When Ni₂SeTe (P3̄m1, #164) is calculated with PW91, the computed band gap E_g is 0.0 eV. When C₂Ge₅Si (R3m, #160) (-2% (0001) biaxial strain) is calculated with r²SCAN, the computed band gap E_g is 0.0 eV. When RbLiAu2 (P4/mmm) (at 8 GPa) is calculated with PBE, the computed band gap E_g is 0.0 eV. We ran PBE on Ga₅InP₆ (Cm, #8) and found that its computed band gap E_g is 1.1 eV. When GeO₈Si₂Sn (Pm, #6) (-0.75% (100) biaxial strain) is calculated with HSE06@PBE, the computed band gap E_g is 4.4 eV. When CNTi₂ (R3̄m, #166) (-2% (0001) biaxial strain) is calculated with PBE, the computed band gap E_g is 0.0 eV. We ran PBE+U on Eu₂STe (P4/mmm, #123) and found that its computed band gap E_g is 0.6 eV. When C₅Ge₃ (Cm, #8) is calculated with PBE0@PBE (remark: doubtful: the step to a band edge, which was taken from another method's bands, may not hold here), the computed band gap E_g is 1.6 eV. We ran LDA on AuCo₃ (Pm3̄m, #221) and found that its computed band gap E_g is 0.0 eV. When Li₇O₆Ta (R3, #146) is calculated with r²SCAN, the computed band gap E_g is 5.1 eV. We ran r²SCAN on N₆NbTi₂W₃ (P3m1, #156) (P = 5 GPa) and found that its computed band gap E_g is 0.0 eV. We ran PBEsol on Mn₂NiO₃ (P3̄m1, #164) (uniaxial [0001] strain of -2.4%) and found that its computed band gap E_g is 0.0 eV. When CuAlTe2 (I-42d) is calculated with HSE06, the computed band gap E_g is 1.9 eV. Experimentally, CuAlTe2 (I-42d) has a band gap of 2.06 eV (chalcopyrite, 300 K). When SnSiC2 (P-4m2) (+3% biaxial strain in the (110) plane) is calculated with PBE, the computed band gap E_g is 0.7 eV. We ran LDA on an ultrathin sheet of PtSSe₅Sn₂ (biaxially strained in plane by +4.5%) and found that its computed band gap E_g is 1.1 eV. When BeSTeZn (Cm, #8) (+1.6% biaxial strain parallel to (001), zero out-of-plane strain) is calculated with SCAN, the computed band gap E_g is 2.1 eV.